DFT results

At the r2SCAN level, an O atom (bonded to 3 In and 1 Zn; 3.14 Å from the defect) at interstitial H (charge +1; as a hydroxyl; nearest metals Zn at 2.4 Å, In at 2.6 Å, In at 2.7 Å, In at 2.8 Å and Zn at 2.8 Å) in a-In-Zn-O (cation ratio In:Zn = 5:1) (remark: not checked against measurements; a learned potential made the glass; without the cell's charged background, about 0.2 eV higher per unit of positive charge; with the core hole its sign may differ) shows a ΔE_B(O 1s, initial state) with respect to the pristine-film O average of 0.05 eV and a change in the atom's initial-state O 1s binding energy on introducing the defect of 0.01 eV.

According to r2SCAN, a Ga atom (bonded to 4 O at 1.83 to 1.91 Å) (the higher in coupling of 2 such) in amorphous indium gallium zinc oxide with an atomic ratio of In:Ga:Zn = 1:3:6 (defect-free, quenched sample 5) (remark: such values missed their lab check; a learned potential made the glass) has a ⁷¹Ga QCC (C_Q) of 13.5 MHz and a quadrupole asymmetry parameter η of 0.30.

At the r2SCAN level, an O atom (bonded to 1 In and 2 Zn; 3.21 Å from the defect) at interstitial H (charge +1; as a hydroxyl; nearest metals Zn at 2.3 Å, Zn at 2.4 Å, In at 2.6 Å, In at 2.8 Å and In at 2.9 Å) in amorphous In-Zn oxide (In:Zn = 1:3) (remark: not checked against measurements; a learned potential made the glass; without the cell's charged background, about 0.2 eV higher per unit of positive charge; with the core hole its sign may differ) shows a ΔE_B(O 1s, initial state) with respect to the pristine-film O average of -0.04 eV and a change in the atom's initial-state O 1s binding energy on introducing the defect of 0.24 eV.

At the r²SCAN-D4//ωB97X-D3(BJ) level, the gas-phase abstraction reaction Ru(C4H6)(PhEt) + O → Ru(cyclo[C(CH2CH2)CHCHCHCHCH])(CH2CHCHCH2) + OH (PhEt: ethylbenzene) (remark: the same calculation in ωB97M-V missed its lab check on transition metals' reaction enthalpies) shows a ΔH_r(T = 298 K) of -32.9 kJ mol⁻¹.

According to HSE06 on r²SCAN geometries, an O atom (bonded to 1 In and 2 Ga at 1.82 to 2.05 Å) in a-In-Ga-O (cation ratio In:Ga = 1:5) (defect-free, quenched sample 6) (remark: such values missed their lab check; a learned potential made the glass) has a C_Q(¹⁷O) of 5.43 MHz.

According to r²SCAN+rVV10//rev-vdW-DF2, scission of surface-bound CHCC(O)CHCHCC into surface-bound CCCHCHCO and CHC on Rh(100) (remark: not checked against measurements) has a ΔE_r (each adsorbed species calculated separately) of -0.86 eV.

According to r²SCAN ΔSCF on HSE06 geometries, an added F atom (bonded to 2 Al at 1.78 to 1.79 Å with an angle of 152°; 1.2 Å into the amorphous Al2O3 from the interface) at an O vacancy with added 2 F (charge 0; 0.9 Å into the amorphous Al2O3 from the interface) in a stack of amorphous Al2O3 on β-Ga2O3(-201) (remark: atoms' shifts narrowly missed their lab check; one small model of the interface; the glass has partly ordered) has a core-level F 1s binding energy (from the valence band maximum of β-Ga2O3, calibrated to one measured line) of 684.00 eV.

At the r²SCAN+rVV10 level, the reaction Si-Si + HBr → Si-Br + H-Si of one molecule with one Si-Si bond in a-SiC:H with 42 at.% H (modeled as Si40C44H60) (at one 2.39 Å bond picked for a low transition state, for a low product and as typical, with the attacked Si bonded to 2 C and 2 Si, and the leaving Si to 1 H, 2 C and 1 Si at angles of 98°, 116° and 116° to the bond, before the molecule comes) (remark: the glass is a bond-switching model) shows a partial charge of the attacked silicon from Bader analysis of 1.65 e and a Bader charge on the leaving Si atom of 2.00 e.

At the DD-PBE0 on HSE06 geometries level, a V(O)-Ca(Y) pair in C-type Y2O3 (charge 0, spin 1/2, on the Y site with 6 O at a mean 2.28 Å, about C1 symmetry, nucleus: Y with 5 O at 2.22 to 2.30 Å, with the most spin) (remark: the isotropic part lacks core polarization) shows an isotropic hyperfine constant a of yttrium-89 of -69.3 MHz and an anisotropic ⁸⁹Y hyperfine parameter b (A∥ = a + 2b) of -6.56 MHz.

According to r²SCAN+rVV10, the etch step *ZrBr + HBr(g) → *ZrBr-Br + H (on 1 O), where Br is shared with Zr (HBr splitting its H-Br bond; once the site has reacted with 1 HBr) on clean monoclinic ZrO2(-111) surface (1.33 nm² cell) has a ZPE contribution to the adsorption energy of the unreacted adsorbed state of 0.02 eV.

According to PBEsol molecular dynamics, one impact of a neutral 25 eV Ar atom on (0001) surface of β-Si3N4 bearing 6.0 Si-H and 6.0 NH per nm² (incident along the normal, on a line that passes 0.10 Å from H 0.6 Å above the top and 0.53 Å from N 0.2 Å below the top, slab at 0 K) (remark: not checked against measurements; one trajectory, not a mean) has an outgoing kinetic energy of the scattered argon projectile of 4.86 eV and a ratio of outgoing to incoming kinetic energy for scattered argon of 19.5 %.

According to r2SCAN, a V(O)-La(Hf) pair in ferroelectric orthorhombic HfO2 (in its lowest form at each charge) (remark: not checked against measurements) has a V_rel (q = +1, E_F = VBM) of 8.4 Å³, a relaxation volume at charge +1, Fermi level at the bottom of the conduction band of 10.1 Å³, a strain derivative of the defect formation energy, dE_f/dε, for biaxial tension in the (001) plane, q = +1, E_F at the VBM of -119 meV/% and a strain coefficient of the formation energy for uniaxial stress along [100], tension positive, charge state q = +1, E_F = VBM of -77 meV/%.

According to optB88-vdW//rev-vdW-DF2, H atom adsorbed on Mo(110) at a PF3 precoverage of 3.6 nm⁻² (1.12 nm² cell) (remark: the same calculation in rev-vdW-DF2 missed its lab check on clean surfaces) has a H2(g)-referenced formation energy of -0.64 eV and a ΔE_ads relative to the clean surface (positive = weaker adsorption) of 0.03 eV.

At the PBEsol level, the F adatom on the (111) surface of cubic Al (No. 225) (unreconstructed, with the B step (close-packed, with a triangular microfacet), on the vicinal (332) surface with terraces 13.1 Å wide, one F per 8.5 Å of step, with F at the step, bonded to 1 Al of the step's edge) (remark: converged only to about 0.04 eV) shows a work function change relative to the clean surface of 0.43 eV.

At the ωB97X-D3(BJ) level, the gas-phase reaction Sn(CH3O)2Cl2 + CH3OH → Sn(CH3O)3Cl + HCl shows an entropy of the singlet transition state relative to the separated reactants at 298 K and 1 bar of -165.8 J/(mol K) and a ZPE contribution to ΔH‡ relative to the separated reactants on the singlet surface of -7.0 kJ mol⁻¹.

At the ωB97M-V/SMD//B3LYP-D4 level, the first transition state in the aqueous cleavage of the Ge-O bond of Ge(GeH3)2(OH)-OGeH3 (a cluster model of germanium's native oxide) by acid hydrolysis with H3O⁺ (3 further explicit waters, etchant at 1 mol/L, associative path; at this point: Ge-O forms) shows a WBI(Ge–O_leaving) of 0.59, an IAO charge on the central Ge atom of 0.88 e, an intrinsic atomic orbital (IAO) charge of the departing oxygen of -0.76 e and a WBI(Ge–O, forming) of 0.05.

According to RPBE, Nb diffusion along the coincidence interface of Cu(111) with β-Si3N4(0001) (matched at 9:1 surface cells, rotated by 0°, Si3N4 strained by -0.3% and -0.3%) (remark: the same calculation in r2SCAN missed its lab check; an idealized interface) has a Q = E_f + E_m along [-101] (E_f = 0 if no defect must form) of 0.91 eV and a Q = E_f + E_m along [1-21] (E_f = 0 if no defect must form) of 0.91 eV.

According to r²SCAN on r²SCAN+rVV10 geometries, a Cl atom (bonded to P; one of 3 alike) of intact adsorbed POCl3 on bare Cu(111) (coverage 1.14 per nm²) (remark: at best metastable, as a reacted form is lower) has an initial-state Bader charge of Cl (no core hole) of -0.56 e, a q_Bader(Cl) with the core hole (hole charge included) of 0.01 e and a number of electrons gained by the adsorbate on core-hole formation from Bader analysis, which overestimates the charge transfer of 0.88.

According to RPBE on r²SCAN geometries, vacancy-assisted magnesium migration in trigonal Nb2N (No. 162) (on Nb's site, paired with a vacancy of Nb) (remark: not checked against measurements) has a binding energy of the solute–vacancy pair (positive values mean binding) of 0.07 eV.

According to r²SCAN on HSE06 geometries, an Y(Hf)-Ti(Hf) pair in hafnon (HfSiO4) (charge 0, spin 1/2, about C1 symmetry, nucleus: Si with 4 O at 1.61 to 1.67 Å, 3.22 Å from the atom with the most spin) has a Voronoi spin population of the atom of -0.004 electrons.

According to transition-state theory on r²SCAN+rVV10, a Pt monomer on Au(111) (remark: this method missed its lab check on barriers; only a scale, as the barrier is under 3 kT) has a jump rate per path along the easiest diffusion direction at 400 °C of 1.2e+11 s⁻¹.

At the r2SCAN level, a germanium dangling bond with two Si back-bonds and one Ge back-bond near the SiO2/Si0.5Ge0.5(001) interface, Si0.5Ge0.5 relaxed (0.6 Å into the Si0.5Ge0.5 from interface 2) (remark: one site in one model; shallow levels aren't counted) shows an energetically favoured charge state with E_F at the top of the Si0.5Ge0.5 valence band of 0.00 e and a most stable defect charge when the Fermi energy is at the bottom of the Si0.5Ge0.5 conduction band of -1 e.

At the RPBE level, hexagonal Re (No. 194) (in shear on (0001) along [2-1-10], other stresses relaxed) (remark: not checked against measurements; in r2SCAN the structure is unstable, or nearly so, even before it's strained; earlier instabilities weren't tested) shows a critical engineering shear strain at the stress peak of 14 %.

According to ωB97X-D3(BJ), the gas-phase ligand exchange MoO2I2 + Al(N(CH3)2)3 → MoO2(N(CH3)2)I + Al(N(CH3)2)2I has a ΔS_TS (298 K, 1 bar, singlet, step 2 of 2, vs. separated reactants) of -211.2 J/(mol K) and a zero-point part of the activation enthalpy with respect to the separated reactants in step 2 of the 2-step singlet mechanism of 7.7 kJ mol⁻¹.

At the HSE06 on r²SCAN geometries level, a Ga atom (bonded to 4 O; 3.37 Å from the defect) at an O vacancy with one H 2.3 Å away (charge -1; as H on metal; the missing O was bonded to 3 Ga; the metals nearest to the vacant site are Ga at 1.0 Å, Ga at 1.7 Å, Ga at 3.0 Å, Ga at 3.5 Å and Ga at 3.6 Å) in amorphous Ga2O3 (remark: such values missed their lab check; a learned potential made the glass; metals trap two of the electrons; includes a lasting rearrangement of the glass; the sign means little, as η is near 1) shows a ⁷¹Ga QCC (C_Q) of -18.5 MHz.

According to r²SCAN on HSE06 geometries, Mg on Si's site next to O on C's site in 4H-SiC (P63mc) (4H polytype, charge -1, spin 1/2, on the hexagonal site of C and the quasi-cubic site of Si, about Cs symmetry, nucleus: Mg with 1 O at 2.05 Å and 3 C at 2.07 to 2.10 Å, part of the defect, 3.42 Å from the atom with the most spin) (remark: the isotropic part lacks core polarization) has an isotropic HFCC of magnesium-25 of -0.74 MHz and an axial component b of the ²⁵Mg hyperfine tensor (A_∥ = A_iso + 2b) of -0.08 MHz.

According to HSE06 ΔSCF on r²SCAN+rVV10 geometries, a surface Ga atom (bonded to 3 N, and to Cl of the adsorbate; level with the adsorbate-free surface's top heavy atom; one of 2 alike) beside intact adsorbed HfCl4 on pristine GaN(10-10) (coverage 1.01 per nm²) (remark: its lab check passed, but had no case like this; its calibration, in a metal, may not carry over) has a Ga 2p3/2 core-level binding energy (CLBE, from the surface's pre-adsorption vacuum level, aligned to one measured peak) of 1121.97 eV.

According to r²SCAN+rVV10, Ar(i) in rhombohedral Bi2Se3 (remark: the guest may have taken a host atom's site) has an Ar–Bi nearest-neighbour bond length for charge +2 of 3.32 angstrom.

At the r2SCAN level, In on Al's site in Ti2AlN (P63/mmc) (remark: not checked against measurements) shows a solution energy of In relative to bulk In and bulk Al of 0.42 eV.

At the r²SCAN+rVV10 level, a shorted capacitor of wurtzite AlN (0001) between Ti-ended TiN(111) electrodes (8 cation planes thick, rock-salt TiN strained to fit the film, abrupt single-domain model, with 1 N added for each outermost cation at its top interface, polarized toward the top interface) (remark: not checked against measurements) shows an out-of-plane polarisation at the film centre normalised to the bulk value of 102 %.

According to transition-state theory on r²SCAN+rVV10, the reaction Si-O + H2S → Si-SH + H-O of one molecule with one Si-O bond in amorphous SiO2 network averaging 1/6 OH group per Si atom (model stoichiometry Si36O75H6) (at one 1.59 Å bond picked as typical, with the attacked Si bonded to 4 O, and the leaving O to 2 Si at an angle of 172° to the bond) (remark: not checked against measurements; the glass is a bond-switching model; the attacked bond doesn't fully break; no tunnelling or back reaction) has a pre-exponential factor including the ZPE term at 25 °C (log10 of the value in s⁻¹) of 12.0, a log10 of the first-order rate constant in s⁻¹ at 400 °C for a molecule adjacent to the bond of -2.8, a log10 of the reaction rate per bond in s⁻¹ at 400 °C, in equilibrium with the gas at 1 bar of -13.2, a pre-exponential factor including the ZPE term at 400 °C (log10 of the value in s⁻¹) of 12.0, a log10 of the first-order rate constant in s⁻¹ at 900 °C for a molecule adjacent to the bond of 3.5 and a log10 of the reaction rate per bond in s⁻¹ at 900 °C, in equilibrium with the gas at 1 bar of -5.6.

According to HSE06, Bi on Te's site in ZnTe (F-43m) (with the pure elements as reservoirs) (remark: not checked against measurements) has an E_form (E_F at midgap) of 1.81 eV, a thermodynamically stable charge state at E_F = E_VBM + E_g/2 of -1 e, a ΔE_f(q = +1) with the Fermi energy at the VBM of 2.27 eV, a ΔE_f(q = 0) with the Fermi energy at the VBM of 2.41 eV and a ΔE_f(q = -1) with the Fermi energy at the VBM of 2.97 eV.